Simulation summary

RPBE predicts that Rh grown pseudomorphically on clean WC(0001) with W termination (remark: the same calculation in r2SCAN+rVV10 missed its lab check on wetting) has a differential formation energy per atom of monolayer 1, unstrained bulk metal reference (wetting if negative) of -1.00 eV, a film growth energy per atom for monolayer 2, referenced to the relaxed bulk metal of 0.44 eV, a film growth energy per atom for monolayer 3, referenced to the relaxed bulk metal of 0.17 eV, a change in surface energy on adding the first monolayer, relative to the bulk metal of -2.18 J m-2 and an Eb(1 ML) = (E_slab + N E_atom − EML/slab)/N of 5.98 eV.

rev-vdW-DF2 gives a pseudomorphic Co film on Ir(110) (remark: the same calculation in r2SCAN+rVV10 missed its lab check on wetting) a differential formation energy per atom of monolayer 1, unstrained bulk metal reference (wetting if negative) of -0.28 eV, a film growth energy per atom for monolayer 2, referenced to the relaxed bulk metal of 0.32 eV, a change in surface energy on adding the first monolayer, relative to the bulk metal of -0.42 J m-2, an Eb(1 ML) = (E_slab + N E_atom − EML/slab)/N of 5.45 eV and an energy per film atom to move the first monolayer from on top of the substrate to just below its top layer of 0.47 eV.

DFT (PBEsol) gives a pseudomorphic Mo film on Ir(111) (remark: the same calculation in r2SCAN+rVV10 missed its lab check on wetting) a differential formation energy per atom of monolayer 1, unstrained bulk metal reference (wetting if negative) of -0.01 eV, a film growth energy per atom for monolayer 2, referenced to the relaxed bulk metal of 0.30 eV, a film growth energy per atom for monolayer 3, referenced to the relaxed bulk metal of 0.37 eV, a change in surface energy on adding the first monolayer, relative to the bulk metal of -0.02 J m-2, an Eb(1 ML) = (E_slab + N E_atom − EML/slab)/N of 7.13 eV and an energy per film atom to move the first monolayer from on top of the substrate to just below its top layer of -0.87 eV.

r2SCAN+rVV10 predicts that a pseudomorphic Zn film on Al(100) (remark: this method missed its lab check on wetting) has a differential formation energy per atom of monolayer 1, unstrained bulk metal reference (wetting if negative) of 0.06 eV, a film growth energy per atom for monolayer 2, referenced to the relaxed bulk metal of 0.06 eV, a film growth energy per atom for monolayer 3, referenced to the relaxed bulk metal of 0.02 eV, a change in surface energy on adding the first monolayer, relative to the bulk metal of 0.11 J m-2, an Eb(1 ML) = (E_slab + N E_atom − EML/slab)/N of 1.63 eV and an energy per film atom to move the first monolayer from on top of the substrate to just below its top layer of 0.04 eV.

RPBE gives a pseudomorphic Al film on Ag(110) (remark: the same calculation in r2SCAN+rVV10 missed its lab check on wetting) a differential formation energy per atom of monolayer 1, unstrained bulk metal reference (wetting if negative) of 0.05 eV, a film growth energy per atom for monolayer 2, referenced to the relaxed bulk metal of 0.09 eV, a film growth energy per atom for monolayer 3, referenced to the relaxed bulk metal of -0.10 eV, a change in surface energy on adding the first monolayer, relative to the bulk metal of 0.07 J m-2, an Eb(1 ML) = (E_slab + N E_atom − EML/slab)/N of 3.10 eV and an energy per film atom to move the first monolayer from on top of the substrate to just below its top layer of -0.17 eV.

DFT (PBEsol) predicts that a pseudomorphic V film on Pd(111) (remark: the same calculation in r2SCAN+rVV10 missed its lab check on wetting) has a differential formation energy per atom of monolayer 1, unstrained bulk metal reference (wetting if negative) of 0.31 eV, a film growth energy per atom for monolayer 2, referenced to the relaxed bulk metal of -0.21 eV, a film growth energy per atom for monolayer 3, referenced to the relaxed bulk metal of 0.08 eV, a change in surface energy on adding the first monolayer, relative to the bulk metal of 0.77 J m-2 and an energy per film atom to move the first monolayer from on top of the substrate to just below its top layer of -1.18 eV.

RPBE gives a pseudomorphic Zn film on Cu(111) (remark: the same calculation in r2SCAN+rVV10 missed its lab check on wetting) a differential formation energy per atom of monolayer 1, unstrained bulk metal reference (wetting if negative) of -0.29 eV, a film growth energy per atom for monolayer 2, referenced to the relaxed bulk metal of -0.07 eV, a film growth energy per atom for monolayer 3, referenced to the relaxed bulk metal of 0.05 eV, a change in surface energy on adding the first monolayer, relative to the bulk metal of -0.78 J m-2, an Eb(1 ML) = (E_slab + N E_atom − EML/slab)/N of 1.03 eV and an energy per film atom to move the first monolayer from on top of the substrate to just below its top layer of 0.25 eV.

r2SCAN+rVV10 gives a pseudomorphic Re film on V(110) (remark: this method missed its lab check on wetting; the program warned about an electronic state; the slab's magnetism may be an artefact) a differential formation energy per atom of monolayer 1, unstrained bulk metal reference (wetting if negative) of -0.29 eV, a change in surface energy on adding the first monolayer, relative to the bulk metal of -0.75 J m-2 and an Eb(1 ML) = (E_slab + N E_atom − EML/slab)/N of 8.25 eV.

RPBE predicts that a pseudomorphic V film on Ir(100) (remark: the same calculation in r2SCAN+rVV10 missed its lab check on wetting) has a differential formation energy per atom of monolayer 1, unstrained bulk metal reference (wetting if negative) of -0.39 eV, a change in surface energy on adding the first monolayer, relative to the bulk metal of -0.82 J m-2, an Eb(1 ML) = (E_slab + N E_atom − EML/slab)/N of 5.22 eV and an energy per film atom to move the first monolayer from on top of the substrate to just below its top layer of -1.06 eV.

DFT (PBEsol) gives a pseudomorphic Rh film on V(110) (remark: the same calculation in r2SCAN+rVV10 missed its lab check on wetting) a differential formation energy per atom of monolayer 1, unstrained bulk metal reference (wetting if negative) of -0.67 eV, a film growth energy per atom for monolayer 2, referenced to the relaxed bulk metal of 0.50 eV, a film growth energy per atom for monolayer 3, referenced to the relaxed bulk metal of 0.22 eV, a change in surface energy on adding the first monolayer, relative to the bulk metal of -1.74 J m-2, an Eb(1 ML) = (E_slab + N E_atom − EML/slab)/N of 7.35 eV and an energy per film atom to move the first monolayer from on top of the substrate to just below its top layer of 0.46 eV.

DFT (PBEsol) predicts that a pseudomorphic Pt film on W(100) (remark: the same calculation in r2SCAN+rVV10 missed its lab check on wetting) has a differential formation energy per atom of monolayer 1, unstrained bulk metal reference (wetting if negative) of -1.30 eV, a film growth energy per atom for monolayer 2, referenced to the relaxed bulk metal of -0.11 eV, a film growth energy per atom for monolayer 3, referenced to the relaxed bulk metal of 0.38 eV, a change in surface energy on adding the first monolayer, relative to the bulk metal of -2.10 J m-2 and an energy per film atom to move the first monolayer from on top of the substrate to just below its top layer of 1.92 eV.

RPBE gives pseudomorphic Rh on Ta(110) (remark: the same calculation in r2SCAN+rVV10 missed its lab check on wetting) a differential formation energy per atom of monolayer 1, unstrained bulk metal reference (wetting if negative) of -0.89 eV, a film growth energy per atom for monolayer 2, referenced to the relaxed bulk metal of 0.71 eV, a film growth energy per atom for monolayer 3, referenced to the relaxed bulk metal of 0.20 eV, a change in surface energy on adding the first monolayer, relative to the bulk metal of -1.81 J m-2, an Eb(1 ML) = (E_slab + N E_atom − EML/slab)/N of 5.88 eV and an energy per film atom to move the first monolayer from on top of the substrate to just below its top layer of 0.46 eV.